DFT results

| Compound | Symmetry | Functional | Mean density of states in a window of roughly ±0.4 eV centred on EF [states/eV per atom] | Maximum site-projected spin moment [Bohr magnetons] |
|---|---|---|---|---|
| HfPdMn | I4mm | HISS | 0.451 | 4.339 |